Simulation summary

| compound | space group | system | theory | theoretical VBM–CBM gap [eV] |
|---|---|---|---|---|
| rhombohedral Cd₆HgSe₅Te₂ | R3m | - | TM | 0.00 |
| CsHg2AlTe4 | I222 | - | hybrid DFT (HSE06) | 2.16 |
| rhombohedral Co₉TiVW | R3m | -3.6% biaxial strain in the (11-20) plane | mBEEF | 0.00 |
| Ba2IrO6 | Fm-3m | +3% biaxial strain in the (110) plane | r2SCAN+SOC | 0.00 |